First-principles data

crystal	symmetry	case	theory	lattice parameter a [Å]	b-axis length [Å]	cell parameter along the c axis [Å]	mean distance between the dopant and its 6 nearest neighbours [Å]	ΔV_atom/V_atom [%]
SnGeO4	Pmn21	Bi substituting for Sn, 1 in 4	DFT (PBE)	3.123	9.462	4.666	2.179	3.539